1. CdI2-type TiTe₂, +4.5% shear strain between [1-100] and [0001]: r2SCAN-L density of states N(E) averaged over approximately EF ± 0.2 eV 0.461 states/eV per atom, mean carrier speed at the Fermi energy 3.678 10⁵ m/s
2. lead silicide PbSi₇ (Cmm2): SCAN+rVV10 density of states N(E) averaged over approximately EF ± 0.2 eV 0.058 states/eV per atom
3. intermetallic NbPt₂ (Immm), +3% uniaxial strain along [010]: r2SCAN+SOC density of states N(E) averaged over approximately EF ± 0.2 eV 0.526 states/eV per atom, mean carrier speed at the Fermi energy 6.276 10⁵ m/s, strain energy Es 9.635 meV per atom, σ (uniaxial, tension positive) 6.514 GPa
4. intermetallic NiMgZn₅ (P4/mmm): r2SCAN meta-GGA density of states N(E) averaged over approximately EF ± 0.2 eV 0.345 states/eV per atom
5. intermetallic NbIr₂Cu (P4/mmm): TPSS density of states N(E) averaged over approximately EF ± 0.2 eV 0.243 states/eV per atom, mean carrier speed at the Fermi energy 5.205 10⁵ m/s
6. ruthenium germanide RuGe (R3̄m), on the lattice of PtGe: WC density of states N(E) averaged over approximately EF ± 0.2 eV 1.333 states/eV per atom, mean carrier speed at the Fermi energy 2.716 10⁵ m/s
7. intermetallic W₄Rh (I4/m): MS0 density of states N(E) averaged over approximately EF ± 0.2 eV 1.041 states/eV per atom
8. AsTe3 (Pmmm), on the lattice of SbTe3: DFT (PBEsol) (remark: doubtful) density of states N(E) averaged over approximately EF ± 0.2 eV 0.569 states/eV per atom, mean carrier speed at the Fermi energy 12.02 10⁵ m/s
9. barium iridium silver carbide Ba₂IrAgC (P4/mmm): rSCAN density of states N(E) averaged over approximately EF ± 0.2 eV 0.437 states/eV per atom
10. ordered AlAs₀.₅Sb₀.₅ (P4/nmm): r2SCAN meta-GGA (remark: doubtful) density of states N(E) averaged over approximately EF ± 0.2 eV 0.353 states/eV per atom
11. scandium titanium oxide Sc₄TiO₄ (I4/m), on the lattice of Sc4TiN4: r2SCAN meta-GGA density of states N(E) averaged over approximately EF ± 0.2 eV 0.641 states/eV per atom
12. niobium palladium phosphide NbPd₂P₂ (P3̄m1): AM05 density of states N(E) averaged over approximately EF ± 0.2 eV 0.540 states/eV per atom
13. intermetallic Zr₃Pb (Cmcm): r2SCAN meta-GGA density of states N(E) averaged over approximately EF ± 0.2 eV 0.726 states/eV per atom, isotropic shear modulus μ (Hill approximation) 36.01 GPa, Young's modulus (Voigt–Reuss–Hill average) 96.62 GPa, isotropic Poisson ratio (VRH) 0.342, polycrystalline longitudinal elastic wave velocity vl 4.139 km/s, S-wave velocity of the polycrystalline material 2.030 km/s
14. intermetallic W₂TaMo₃ (P4mm), on the lattice of Ti2TaMo3: HSE06 hybrid DFT density of states N(E) averaged over approximately EF ± 0.2 eV 0.370 states/eV per atom
15. intermetallic Sc₃NiCu₂ (P4/mmm), on the lattice of Sc3NiZn2: SCAN density of states N(E) averaged over approximately EF ± 0.2 eV 0.697 states/eV per atom
16. hafnium zinc aluminum silicide Hf₃ZnAl₃Si₂ (P6̄2m): TPSS density of states N(E) averaged over approximately EF ± 0.2 eV 0.517 states/eV per atom
17. 3R-NbS₂, +1% biaxial strain in the (0001) plane, other dimensions held: optB88-vdW density of states N(E) averaged over approximately EF ± 0.2 eV 1.022 states/eV per atom, mean carrier speed at the Fermi energy 2.026 10⁵ m/s, strain energy Es 3.263 meV per atom, average in-plane stress (σxx + σyy)/2 (tensile > 0) 2.289 GPa
18. intermetallic NiCd (Pnma): rev-vdW-DF2 density of states N(E) averaged over approximately EF ± 0.2 eV 0.623 states/eV per atom
19. PbGe₆Si (P3m1): DFT (PBEsol) density of states N(E) averaged over approximately EF ± 0.2 eV 0.156 states/eV per atom, isotropic shear modulus μ (Hill approximation) 31.43 GPa, Young's modulus (Voigt–Reuss–Hill average) 80.32 GPa, elastic modulus C11 101.3 GPa, elastic modulus C12 39.11 GPa, elastic modulus C13 35.97 GPa
20. intermetallic Mg₃Ir₂RhGa₃ (P6̄2m): r2SCAN+SOC density of states N(E) averaged over approximately EF ± 0.2 eV 0.366 states/eV per atom
21. ZrWGeS₆ (P3m1): DFT-LDA density of states N(E) averaged over approximately EF ± 0.2 eV 0.218 states/eV per atom
22. YCuGe (P63mc): DFT-LDA density of states N(E) averaged over approximately EF ± 0.2 eV 0.197 states/eV per atom
23. ordered Ba₀.₅Sr₁.₅Zn (P4mm): DFT (PBEsol) density of states N(E) averaged over approximately EF ± 0.2 eV 0.820 states/eV per atom, isotropic shear modulus μ (Hill approximation) 13.44 GPa, Young's modulus (Voigt–Reuss–Hill average) 32.62 GPa, elastic modulus C11 41.03 GPa, elastic modulus C12 9.11 GPa, elastic modulus C13 10.18 GPa
24. NbZr₂CN₂ (I4mm), on the lattice of HfZr2CN2: optB88-vdW density of states N(E) averaged over approximately EF ± 0.2 eV 0.336 states/eV per atom